Computed values

an O vacancy near the interface of amorphous Al2O3 on ZnO(11-20), 2.4 Å into the ZnO from interface 2, at a site bonded to 4 Zn | hybrid DFT (HSE06) (remark: one site in one model; not converged with the cell's size; this method missed its lab check) | ε(+2/0) − E_VBM, ZnO: 1.97 eV | trap level (+2/0) below EC of ZnO: 0.55 eV | (+2/0) charge transition level above the a-Al2O3 VBM: 2.56 eV | EC − Et (+2/0, a-Al2O3): 2.88 eV